First-principles data

We ran vdW-DF-cx on Mn₂Ni₂PdPt (P4/mmm) and found that its magnetization M is 1.5 μB/atom.
When Ba₂CuFeO₃S (P4/nmm) (-2.4% biaxial strain in the (100) plane) is calculated with DFT-r2SCAN, the D(E) averaged from about 0.4 eV below to about 0.4 eV above EF is 0.143 states/eV per atom, the spin polarization near the Fermi level is -31.69 %, the maximum spin magnetic moment on a single atom is 3.978 μB, the E(ε) − E(0) is 9.227 meV atom⁻¹ and the mean in-plane stress σ∥ (positive = tensile) is -3.658 GPa.
When AlGa₃NSb₃ (R3m) is calculated with LAK, the reflectance R at λ = 589 nm is 32.44 %, the index of refraction at 589 nm is 3.486, the extinction coefficient k at 589 nm is 0.718, the index of refraction at 193 nm is 1.093 and the extinction coefficient k at 193 nm is 2.274.
When O₇Si₂Ti₂ (C2/m) (+0.75% uniaxial strain along [010]) is calculated with MS-B86bl, the magnetization M is 0.2 μB/atom.
We ran rVV10 on Li₇O₆Sb (R3) and found that its CBM effective mass is 0.65 m_0.
When Fe₄MnPd₃ (P4/mmm) is calculated with DFT-PBEsol, the atomic volume is 13 Å3/atom.
When FePdS₂ (P6̄m2) is calculated with r2SCAN+rVV10, the ΔHf is -0.3 eV/atom.
We ran DFT-r2SCAN on Au2PdSn4 (R-3m) and found that its ΔHf is -0.2 eV/atom.
We ran DFT (LDA) on C₆H₅BrN₂ (P1̄) (at 4 GPa) (remark: doubtful) and found that its hole eff. mass (directional harmonic avg.) is 4.806 m_0.
When Cu₃O₄Sr (Pm3̄n) is calculated with DFT-PBEsol, the D(E) averaged from about 0.4 eV below to about 0.4 eV above EF is 0.419 states/eV per atom.
When Cd₂Hg₄S₃Se₃ (P1) is calculated with WC, the theoretical energy band gap is 0.0 eV.
When O₃PbRu (P6₃/mmc) is calculated with DFT-r2SCAN, the atomic volume is 13 Å3/atom.
When FeGaPt₂ (P4/mmm) is calculated with PET-OMat-S (machine-learned potential), the atomic volume is 15 Å3/atom.
When CrSb₂Ti₆ (Amm2) (at 12 GPa) is calculated with r2SCAN-L (remark: doubtful: the average over energy may be far from the value at the Fermi level itself, and can even change the other way), the D(E) averaged from about 0.2 eV below to about 0.2 eV above EF is 1.041 states/eV per atom.
When Cd4ZnS5 (I-4m2) is calculated with DFT-r2SCAN, the ΔHf is -0.8 eV/atom.
We ran PBEsol+DMFT on TiO (P-62m) (-0.75% biaxial strain in the (0001) plane) and found that its max. long-lived d moment (PM state) is 0.051 μB, its largest equal-time local magnetic moment of any d shell is 1.474 μB and its quasiparticle mass renormalization is 1.210.
When ordered K₀.₂Na₀.₈Cl (Immm) is calculated with mBEEF, the ΔHf is -2.1 eV/atom.
When Al₂GeMgO₆ (P3̄m1) is calculated with r2SCAN+D3(BJ), the energy at which optical absorption first reaches 10 per micrometre is 5.234 eV, the reflectance R at λ = 589 nm is 8.351 %, the index of refraction at 589 nm is 1.813, the extinction coefficient k at 589 nm is 0.016, the index of refraction at 193 nm is 1.944 and the extinction coefficient k at 193 nm is 0.277.
When Mg₂N₃Ta (C2/m) is calculated with DFT-PBEsol (remark: without LO-TO splitting), the highest phonon wavenumber at q = 0 (without LO–TO splitting) is 713 cm⁻¹.
We ran DFT-PBEsol on AuInNiPd₃ (P6̄m2) and found that its ΔHf is -0.2 eV/atom.
When C₇H₅AtO₂ (P2₁) is calculated with DFT (LDA), the hole eff. mass (directional harmonic avg.) is 1.730 m_0.
When LaO₄Ta (I4₁/a) (at 10 GPa) is calculated with DFT-PBEsol, the CBM effective mass is 1.74 m_0.
When Ba₂IrLaO₆ (C2/m) (+1% biaxial strain in the (001) plane) is calculated with vdW-DF2, the D(E) averaged from about 0.2 eV below to about 0.2 eV above EF is 0.383 states/eV per atom, the spin polarization near the Fermi level is -89.21 % and the maximum spin magnetic moment on a single atom is 1.099 μB.
When AgGaP₂Se₆ (P3̄1c) is calculated with HSE06+D3, the theoretical energy band gap is 1.5 eV. Measurements on AgGaP2Se6 (α, orthorhombic, Pbca) find a band gap of 2.6 eV.